Simulation summary

HSE gives N_O near the a-HfO2/a-SiO2 interface (layer: amorphous HfO2, distance from interface 1: 0.7 Å, bonded atoms: 1 Hf + 1 Si) (remark: one site in one model; one charge is only metastable; the glass itself may hold the carrier; not converged with the cell's size; this method missed its lab check; includes rebonding) a vertical trap level ET − EV(a-HfO2) for charge +3 → +2 of 1.15 eV, a reorganisation energy released in charge state +2 after vertical charge transition from +3 of 1.57 eV and a ΔQ (+3/+2) of 18.4 amu^½ Å.